First-principles data

Crystal & System & Method & Remark & Stable charge across the gap of amorphous InGaZnO4 [e] \\
\hline
an O vacancy with added F near the interface of amorphous Al2O3 on amorphous InGaZnO4 & 5.1 Å into the amorphous Al2O3 from interface 1 & HISS & one site in one model; shallow levels aren't counted & 1 \\
oxygen vacancy near the a-SiO$_{2}$/a-InGaZnO$_{4}$ interface (model 2) & site with 1 Ga, 1 In and 1 Zn neighbors in amorphous InGaZnO$_{4}$, 2.3 Å away from interface 1 & TASK & one site in one model; shallow levels aren't counted; the defect moves or rebonds away from this site; a lower structure may be missing & 2 \\